DFT results

DD-r2SCANH with spin-orbit coupling run on W3MoSe8 (P-6m2) finished: theoretical E_gap = 1.34 eV
r2SCAN+D4 run on IrSb2 (P-1) finished: density = 10.28 g/cc, E_compound − E_competing phases = 268 meV per atom, electronic DOS g(EF) = 0.16 per eV per atom; vs lab value: IrSb2 (P21/c): density = 10.98 g/cm³ (300 K)